{"formula": "bare AlN(10-10)", "case": "surface N atom (bonded to 3 Al, and to C of the adsorbate; 0.2 Å above the adsorbate-free surface's top heavy atom) beside intact adsorbed hexafluoroacetylacetone (enol), coverage 1.08 per nm²", "xc": "r2SCAN+rVV10", "remark": "at best metastable, as a reacted form is lower", "minimum bond distance r_min(N–Al) [Å]": 1.94, "largest bonded N–Al distance [Å]": 2.01, "nitrogen–carbon bond distance to the adsorbate [Å]": 1.50}